First-principles data

Cl at the symmetric (11-23)[1-100] tilt GB in Ru (hcp), solute concentration per unit boundary area: 1.21 nm⁻² by DFT-PBEsol (remark: the same calculation in r2SCAN missed its lab check) → lowest segregation energy E_seg,min with respect to the most stable solute site in bulk Ru (negative if bound) -2.11 eV